Nb3Al in #223, freestanding 1.76 nm thick membrane with (100) surface orientation, made, 13-layer slab, Al/Nb-terminated on both sides, transport along the lower-conductivity in-plane <100> direction at 300 K by r2SCAN meta-GGA (remark: not checked against measurements; magnetic here, unlike the bulk, perhaps spuriously; functionals differ widely on its moments) -> width-normalised Sharvin conductance GSh/W 8.96 G₀/nm, area-normalized ballistic conductance 0.395 ×10¹⁵ S/m², ballistic conductance per unit area relative to bulk 0.410, bulk-normalized conductivity (CRTA, same τ as bulk) 0.246, percentage of ballistic conductance from the spin channel that dominates transport 50 %
In-Ga-Zn oxide (amorphous, 1:1:2 metal atomic ratio), Zn atom (bonded to 4 O; 2.24 Å from the defect) at an O vacancy (charge +2; the missing O was bonded to 4 Zn; nearest metals Zn at 1.9 Å, Zn at 2.2 Å, Zn at 2.4 Å, Zn at 2.7 Å and Zn at 2.9 Å) by r2SCAN meta-GGA (remark: not checked against measurements; a learned potential made the glass; without the cell's charged background, about 0.2 eV higher per unit of positive charge; with the core hole its sign may differ) -> initial-state ΔBE(Zn 1s) vs. the Zn mean in the defect-free film 0.66 eV, initial-state Zn 1s core-level binding energy shift relative to the same atom in the defect-free structure 0.57 eV
4H-SiC, interstitial Ir atom, 4H polytype, charge +2, spin 1/2, about Cs symmetry, nucleus: Si with 4 C at 1.86 to 1.88 Å, 4.03 Å from the atom with the most spin by HSE06 hybrid DFT (remark: this charge is never the stable one; sensitive to the k-mesh; the isotropic part lacks core polarization) -> ²⁹Si A-tensor principal component of least magnitude -64.4 MHz, intermediate-magnitude principal value of the ²⁹Si hyperfine tensor -64.9 MHz, ²⁹Si HF tensor principal value Aii (largest in magnitude) -88.5 MHz
β-Si3N4(0001) surface terminated with 6.0 NH2 and 6.0 NH per nm², band of the N-H stretch of hydrogen-bonded NH2 bonded to Hf and Si (one mode per cell) at the reacting site after the step N-H* + HfCl4 → N-HfCl3* + HCl, 1.5 nm² per periodic cell by rev-vdW-DF2 (remark: not checked against measurements; the product may have lower forms) -> IIR per cell (E ⊥ surface) 29 km/mol
gaseous CoCl2(NMe3), name: dichloro(trimethylamine)cobalt by binary-encounter-Bethe (BEB) theory on G0W0 levels//ωB97X-D3(BJ) (remark: not checked against measurements) -> maximum total electron-impact ionization cross section 20.7 Å², electron energy at the peak of the ionisation cross section 80 eV
alpha-Al2O3 in #167, Tc substitutional on Al, charge +2, spin 1, about C1 symmetry, nucleus: Tc with 6 O at 1.85 to 1.99 Å, part of the defect and with the most spin by DD-PBE0 on HSE06 geometries -> spin-up minus spin-down electron count in the atom's Voronoi cell 1.571 electrons
monoclinic ZrO2 in P21/c, La on Zr's site next to Ta on Zr's site, charge 0, atom: O with 1 Ta at 1.96 Å and 2 Zr at 2.16 to 2.21 Å, 2.0 Å from the defect by r2SCAN meta-GGA -> ground-state partial charge on oxygen from Bader analysis -1.26 e, Bader charge difference Δq of O (defective minus pristine crystal) 0.04 e
clean β-Ga2O3 (010) surface, ordered monolayer of the phosphonic acid C4H11O3P (R-PO(OH)2 → RPO3H* + H*, R = butyl, H* on a surface anion), grafting density 2.91 molecules/nm², 2 per simulation cell by BEEF-vdW on rev-vdW-DF2 geometries (remark: this kind of calculation missed its lab check; such changes were mostly too negative; protons moved, so the layer isn't quite the equation's product; includes a rearrangement of the surface) -> work function change upon coating (vacuum level shift, no band bending) -0.83 eV
CH3CH(CH2)CH3(ads) → CH3C(CH2)CH3(ads) + H(ads) on θ-CuAl2(001) (Al termination, N precoverage 8.2 nm⁻²), slab cell with a surface area of 1.46 nm² by harmonic transition-state theory on rev-vdW-DF2 (remark: this method missed its lab check on clean surfaces' barriers; the surface itself rearranges; the layer rearranges into a higher form than its reference, and a lower one may exist; the layer has a lower arrangement that the search missed; the search may have missed a lower arrangement of the layer; may include a further rebuilding of the surface) -> log10 of the rate constant of the forward reaction in s⁻¹ at 200 °C 4.4, log10 of the rate constant of the forward reaction in s⁻¹ at 300 °C 5.8, log10 of the rate constant of the forward reaction in s⁻¹ at 400 °C 6.9
ZB GaAs, Cr substitutional on Ga, lowest-energy structure taken separately for each charge by DD-r²SCAN -> lowest eigenvalue of the elastic dipole tensor in charge state -1, with the Fermi level at the VBM (positive for lattice expansion) -1.7 eV, intermediate principal value of the elastic dipole tensor (positive = expansive) for charge state -1, Fermi level at the VBM 3.3 eV, maximum principal elastic dipole, charge -1, EF − E_VBM = 0 (positive for expansion) 3.3 eV
WN in #221, V_W–He complex, He adjacent to 4 N by r²SCAN+rVV10 on rescaled r²SCAN geometries (remark: not checked against measurements) -> Eb of interstitial He to the vacancy (no ZPE, Eb > 0 for attraction) 0.23 eV, He–vacancy binding energy (relative to interstitial He, positive for attraction, with r2SCAN ZPE correction) 0.26 eV
Co in #194, pure shear stress on the (10-10) plane in the [-12-10] direction by RPBE (remark: not checked against measurements; the functionals may not fail in the same way) -> γ_eng at τ_peak 10.5 %
pre-reaction complex of the gas-phase protolysis IrCl3 + N2H4 → Ir(NH2NH)Cl2 + HCl, triplet multiplicity by PBE0-D3(BJ)//ωB97X-D3(BJ) (remark: not checked against measurements; strong spin-orbit coupling is left out) -> relative enthalpy ΔH at 298 K (isolated reactants taken as zero) -182.4 kJ/mol
TaC in #225, Fe diffusing by the vacancy mechanism, occupying the Ta lattice site, associated with a missing Ta atom by PBEsol on r²SCAN geometries -> Fe magnetic moment in the lowest-energy configuration 1.97 μ_B
bilayer of a-Al2O3 on top of a-InGaZnO4, added W atom (bonded to 4 O at 1.74 to 1.82 Å; 1.4 Å into the amorphous InGaZnO4 from the interface) at W on Ga's site with added F (charge +2; at the interface) in a stack by HSE06 ΔSCF (remark: atoms' shifts narrowly missed their lab check; one small model of the interface; includes a wider rearrangement of the stack; atoms move off their sites) -> W 4f7/2 peak position (binding energy, amorphous InGaZnO4 VBM at zero, calibrated to one experimental peak) 33.68 eV
wurtzite GaN in P63mc, Mn on Ga's site next to interstitial F, charge +2, spin 1/2, about Cs symmetry, nucleus: Ga with 4 N at 1.90 to 2.03 Å, 3.51 Å from the atom with the most spin by r²SCAN on HSE06 geometries (remark: may be spin-contaminated; the isotropic part lacks core polarization; in a test radical the isotropic part was over 25% off the all-electron value) -> ⁶⁹Ga isotropic hyperfine coupling 26.8 MHz, ⁶⁹Ga anisotropic hyperfine parameter b (A∥ = a + 2b) -0.99 MHz